BeZnCd2Se4 (P-42m, No. 111) by r2SCAN+D4 (remark: doubtful: the cell and its end members may not have kept one structure) -> energy of mixing from BeZn3Se4 and BeCd3Se4 in the P-43m structure 12.60 meV/atom